First-principles data

Calculations on V [#229] (under 6 GPa) with DFT (PBEsol) yield a c44 of 22.12 GPa, a Poisson's ratio from the Hill-averaged bulk and shear moduli of 0.419, a polycrystalline longitudinal sound velocity of 6.344 km s⁻¹, a speed of sound (shear waves, polycrystal) of 2.368 km s⁻¹ and a ΘD (elastic) of 343.8 K. When V (Im-3m) at ambient pressure is measured, the longitudinal speed of sound is 6023 m/s (293 K), the transverse speed of sound is 2774 m/s (293 K) and the Debye temperature is 380 K (low-temperature value). When V (bcc, Im-3m) at ambient pressure is measured, the Poisson's ratio is 0.365. When V (cubic, Im-3m) at ambient pressure is measured, the C44 is 44.83 GPa (single crystal, 100 K).